rev-vdW-DF2 gives Ta(N(CH3)2)3(NH) adsorbed on N-terminated ε-TaN(10-11) a smallest bond length between Ta of the adsorbate and N of the surface of 2.31 Å, a shortest bond from adsorbate Ta to surface Ta of 2.95 Å, a smallest bond length between N of the adsorbate and Ta of the surface of 2.11 Å, a max. Ta-N bond length (adsorbate) of 2.20 Å, a max. C-N bond length (adsorbate) of 1.48 Å and a d(C–H) in the adsorbate of 1.14 Å.